Calculated properties

orthorhombic HIPt (space group Ama2) by r2SCAN shifted to the HSE06 gap+SOC → theoretical blueshift of the absorption onset from the bandgap 0.31 eV, threshold energy for direct absorption of 10 per micrometer 2.33 eV, direct absorption coefficient at 589 nm 1.5 per μm, theoretical maximum power conversion efficiency of a 0.5 μm thick solar cell from direct absorption 16.8 %
orthorhombic AuKNaSb (space group Amm2) by r2SCAN+rVV10 shifted to the HSE06 gap → theoretical blueshift of the absorption onset from the bandgap 0.48 eV, threshold energy for direct absorption of 10 per micrometer 1.76 eV, direct absorption coefficient at 589 nm 30 per μm, theoretical maximum power conversion efficiency of a 0.5 μm thick solar cell from direct absorption 20.1 %
triclinic CuLu<sub>3</sub>O<sub>6</sub> (space group P-1) by r2SCAN shifted to the HSE06 gap → theoretical blueshift of the absorption onset from the bandgap 0.47 eV, threshold energy for direct absorption of 10 per micrometer 2.73 eV, direct absorption coefficient at 589 nm 0.00 per μm, theoretical maximum power conversion efficiency of a 0.5 μm thick solar cell from direct absorption 11.5 %
trigonal AmNaO<sub>4</sub>P (space group P3m1) by r2SCAN shifted to the HSE06 gap → theoretical blueshift of the absorption onset from the bandgap 1.62 eV, threshold energy for direct absorption of 10 per micrometer 3.75 eV, direct absorption coefficient at 589 nm 0.41 per μm, theoretical maximum power conversion efficiency of a 0.5 μm thick solar cell from direct absorption 8.4 %
orthorhombic AsRhSe (space group Pca2<sub>1</sub>) by r2SCAN shifted to the HSE06 gap → theoretical blueshift of the absorption onset from the bandgap 0.55 eV, threshold energy for direct absorption of 10 per micrometer 2.12 eV, direct absorption coefficient at 589 nm 9.1 per μm, theoretical maximum power conversion efficiency of a 0.5 μm thick solar cell from direct absorption 15.0 %
orthorhombic Ca<sub>2</sub>MgP<sub>2</sub> (space group Cmc2<sub>1</sub>) by r2SCAN shifted to the HSE06 gap → theoretical blueshift of the absorption onset from the bandgap 0.29 eV, threshold energy for direct absorption of 10 per micrometer 3.02 eV, direct absorption coefficient at 589 nm 0.00 per μm, theoretical maximum power conversion efficiency of a 0.5 μm thick solar cell from direct absorption 11.4 %
monoclinic AlIn<sub>2</sub>SbSe<sub>6</sub> (space group C2/c) by r2SCAN+rVV10 shifted to the HSE06 gap → theoretical blueshift of the absorption onset from the bandgap 0.35 eV, threshold energy for direct absorption of 10 per micrometer 2.61 eV, direct absorption coefficient at 589 nm 0.058 per μm, theoretical maximum power conversion efficiency of a 0.5 μm thick solar cell from direct absorption 14.8 %
monoclinic Ag<sub>3</sub>F<sub>8</sub> (space group P2<sub>1</sub>/c) by r2SCAN shifted to the HSE06 gap → theoretical blueshift of the absorption onset from the bandgap 0.02 eV, threshold energy for direct absorption of 10 per micrometer 2.62 eV, direct absorption coefficient at 589 nm 0.00 per μm, theoretical maximum power conversion efficiency of a 0.5 μm thick solar cell from direct absorption 12.1 %
NaOsOCl4 (space group C2/m) by r2SCAN+rVV10 shifted to the HSE06 gap → theoretical blueshift of the absorption onset from the bandgap 0.04 eV, threshold energy for direct absorption of 10 per micrometer 2.23 eV, direct absorption coefficient at 589 nm 0.35 per μm, theoretical maximum power conversion efficiency of a 0.5 μm thick solar cell from direct absorption 26.9 %
SrCa5Te6 (space group C2/m) by r2SCAN+rVV10 shifted to the HSE06 gap → theoretical blueshift of the absorption onset from the bandgap 1.05 eV, threshold energy for direct absorption of 10 per micrometer 3.46 eV, direct absorption coefficient at 589 nm 0.00 per μm, theoretical maximum power conversion efficiency of a 0.5 μm thick solar cell from direct absorption 1.4 %
Ra3Sc2S6 (space group I4/mmm) by r2SCAN+rVV10 shifted to the HSE06 gap → theoretical blueshift of the absorption onset from the bandgap 0.92 eV, threshold energy for direct absorption of 10 per micrometer 3.28 eV, direct absorption coefficient at 589 nm 0.00 per μm, theoretical maximum power conversion efficiency of a 0.5 μm thick solar cell from direct absorption 4.6 %
orthorhombic AsInSe<sub>3</sub> (space group Cmc2<sub>1</sub>) by r2SCAN+rVV10 shifted to the HSE06 gap → theoretical blueshift of the absorption onset from the bandgap 0.57 eV, threshold energy for direct absorption of 10 per micrometer 2.04 eV, direct absorption coefficient at 589 nm 16 per μm, theoretical maximum power conversion efficiency of a 0.5 μm thick solar cell from direct absorption 16.5 %